## MgY2Rh4P3 in C222
AM05 results
DOS near EF (about ±0.4 eV): 0.455 states/eV per atom

## AgCdGaTeSe₂ in No. 9
PET-OMat-S (machine-learned potential) results
atomic volume: 29.1 A^3/atom